Calculated properties

At the LDA (VWN) level, orthorhombic TiPdSi$_4$ (space group #22) (P = 20 GPa) shows a theoretical bandgap energy of 0.00 eV.

According to r2SCAN, trigonal Fe$_2$PdPt (space group #156) has a net spin moment of 1.65 μ_B/atom.

At the r2SCAN level, GaP (+1% uniaxial deformation along [110]) shows a frequency of the lowest Γ-point optical mode (negative values denote imaginary frequencies) of 355.4 cm⁻¹.

At the PBE level, monoclinic Ge$_{11}$Si (space group #8) shows a theoretical bandgap energy of 0.00 eV.